Simulation summary

Calculations on a (11-20) slab of CsPo [P63/mmc, No. 194] (9.3-Å-thick slab) with r2SCAN yield a mean NN distance of 3.539 Å, a distance between the top and bottom atomic planes of the slab of 6.198 Å and a minimum atomic pair distance r_min of 3.223 Å.